{"compound": "Al3As2P", "space_group": "P3m1, No. 156", "method": "PBE0", "calculated energy gap [eV]": 2.77}
{"compound": "Co5Ir3", "space_group": "Fmm2, No. 42", "system": "(100) biaxial strain, ε = -1.2%", "method": "DFT-PBEsol", "a-axis lattice constant [angstrom]": 5.244, "lattice constant b [angstrom]": 8.198, "lattice parameter c [angstrom]": 8.747, "theoretical density [g/cm^3]": 15.39, "⟨d_NN⟩ [angstrom]": 2.497, "distance from iridium to the closest atom in its first coordination shell [angstrom]": 2.481}
{"compound": "BaO2", "space_group": "Pnma", "system": "at 1.5 GPa", "method": "LAK", "calculated minimum direct band gap [eV]": 4.210}
{"compound": "C2MgNb", "space_group": "P4/mmm, No. 123", "method": "DFT-r2SCAN", "lowest zone-centre optic mode frequency (negative when imaginary) [cm⁻¹]": -129.3}
{"compound": "AlLa2LuO6", "space_group": "C2/m, No. 12", "system": "uniaxial strain ∥ [001]: +1.6%, transverse dimensions constant", "method": "PBE+D3", "hole effective mass (harmonic mean over directions) [m₀]": 1.378, "strain energy E_s [meV/atom]": 3.373, "longitudinal stress in uniaxial tension (+) or compression (−) [GPa]": 5.074}
{"compound": "YPt2", "space_group": "Fd-3m", "method": "DFT-PBEsol", "K_0 [GPa]": 185}
{"compound": "CdTe2Zn", "space_group": "P3m1, No. 156", "system": "-0.75% uniaxial strain parallel to [11-20]", "method": "PET-OMat-S (machine-learned potential)", "strain energy E_s [meV/atom]": 0.248, "longitudinal stress in uniaxial tension (+) or compression (−) [GPa]": -0.322}
{"compound": "NbO4Ti", "space_group": "Pmn21, No. 31", "method": "MACE-MPA-0 (machine-learned potential)", "formation energy per atom [eV/atom]": -2.89}
{"compound": "O6PbSnTi2", "space_group": "P4/mmm, No. 123", "system": "under 3 GPa", "method": "TPSS", "calculated minimum direct band gap [eV]": 1.238}
{"compound": "MoS6W2", "space_group": "P3m1, No. 156", "method": "DFT-r2SCAN", "calculated minimum direct band gap [eV]": 1.656}
{"compound": "γ-CuBr", "space_group": "F-43m", "measured": "electron mass = 0.28 m_e (from exciton shifts and reduced mass 0.23, exciton band shift ratio)", "method": "PBE+U", "conduction-band effective mass [m₀]": 0.23}
{"compound": "HfSi2N4", "space_group": "Cc", "system": "at 2 GPa", "method": "HSE06@PBE", "calculated minimum direct band gap [eV]": 3.359}
{"compound": "MoS2Se6W3", "space_group": "P3m1, No. 156", "system": "+1.6% biaxial (0001) strain at constant perpendicular cell length", "method": "PBE+D3(BJ)", "strain energy E_s [meV/atom]": 7.163, "average in-plane stress (σ_xx + σ_yy)/2 (tensile > 0) [GPa]": 3.747}
{"compound": "BiFeO3", "space_group": "P4mm", "measured": "BiFeO3 (perovskite, R3c): ordered moment = 3.7 μB (for Fe, neutron diffraction)", "method": "DFT-PBEsol", "largest on-site spin moment [Bohr magnetons]": 3.640}
{"compound": "CdS3SeZn3", "space_group": "R3m, No. 160", "system": "-1% uniaxial strain parallel to [0001]", "method": "DFT-PBEsol", "remark": "without LO-TO splitting", "highest-frequency Γ mode without LO–TO splitting [cm⁻¹]": 308}
{"compound": "cuprite Cu2O", "system": "(001) biaxial strain, ε = +1.5%", "measured": "unstrained Cu2O (cuprite, Pn-3m): band gap = 2.0 eV", "method": "HSE06+D3(BJ)", "calculated energy gap [eV]": 1.97}